When substitutional tin (SnNb) in Nb (space group Im3̄m) is calculated with GGA-PBEsol (remark: this method makes the host too soft in shear; this method missed its lab check), the dE_f/dε for biaxial strain in the (110) plane, tension positive is -16 meV/% and the strain coefficient of the formation energy for uniaxial stress along [100], tension positive is -10 meV/%.